{"compound": "Ga2AlP3", "space_group": "#119", "method": "DFT (r2SCAN)", "volume per atom [Å3/atom]": 20.4}
{"compound": "Ag2Cu", "space_group": "#123", "system": "neutral Ag antisite on the Cu site, 24-atom cell, Ag-rich", "method": "DFT-PBEsol", "energy of formation [eV]": 0.20}
{"compound": "(11-20)-oriented Nb4V2Mo3 surface", "space_group": "#164", "system": "9.0 Å film", "method": "DFT (r2SCAN)", "γ_surf [J m-2]": 2.56}
{"compound": "Ti2Ta", "system": "(10-11) film, about 9 Å thick, with Hf for the outermost Ti", "method": "DFT (r2SCAN)", "workfunction [eV]": 4.32}
{"compound": "PbSn4S5", "space_group": "#79", "method": "DFT (r2SCAN)", "electron effective mass [m0]": 0.21}
{"compound": "Rb2Na2ThO4", "space_group": "#12", "system": "neutral H interstitial, 27-atom cell, from the pure elements", "method": "DFT-PBEsol", "energy of formation [eV]": 0.59}
{"compound": "Ta5Ru6Pt", "space_group": "Immm", "method": "DFT-PBEsol", "DOS within ~0.4 eV of E_F [states/eV per atom]": 0.620, "arithmetic mean of the Voigt and Reuss shear moduli [GPa]": 98.65, "polycrystalline Young's modulus (Hill) [GPa]": 264.7, "isotropic Poisson ratio (VRH)": 0.342, "polycrystalline longitudinal elastic wave velocity v_l [km/s]": 5.158, "polycrystalline transverse sound velocity [km/s]": 2.529}
{"compound": "TaW2Mo", "space_group": "#47", "system": "neutral W vacancy (next to 4 Mo and 4 W), 32-atom cell, from the pure elements", "method": "LAK", "remark": "doubtful: it includes the strain energy of another functional's geometry", "energy of formation [eV]": 4.61}
{"compound": "FeBi2O6", "space_group": "#136", "method": "DFT (r2SCAN)", "cell length a [Å]": 4.871, "c [Å]": 9.887}
{"compound": "Ti8Ni2CuAg", "space_group": "#139", "method": "vdW-DF-cx", "DOS within ~0.4 eV of E_F [states/eV per atom]": 0.785}
{"compound": "(100)-oriented MgHg2Se3 surface", "space_group": "#44", "system": "4.3 Å film", "method": "DFT (LDA)", "computed minimum direct energy gap [eV]": 1.662}
{"compound": "InAl4P4As", "space_group": "#44", "system": "neutral P vacancy (site 2 of 4), 30-atom cell", "method": "r2SCAN+D3(BJ)", "total spin moment per cell [Bohr magnetons]": 1, "largest local spin magnetic moment μ_spin [Bohr magnetons]": 0.063}